Calculated properties

[r2SCAN+U] monoclinic Li4PbMnO6 [C2, #5]: single-crystal elastic constant C46 = -29.2 GPa
[r2SCAN meta-GGA] CaPd2Sb2 [I4/mmm]: interband contribution to ε2 at 0.5 eV = 30, interband contribution to ε2 at 0.75 eV = 16, interband contribution to ε2 at 1 eV = 9.1, interband contribution to ε2 at 1.25 eV = 8.9, interband contribution to ε2 at 1.5 eV = 11, interband contribution to ε2 at 2 eV = 12
[r2SCAN+rVV10] monoclinic Li(NH3)2Cl [C2/c, #15]: mh* along c = 1.3 m_0, mh* normal to the bc plane = 6.2 m_0, b-axis hole mass mh,b = 12 m_0
[r2SCAN meta-GGA] Ba4PtAu [P4/mmm]: volume per atom = 39 Å^3/atom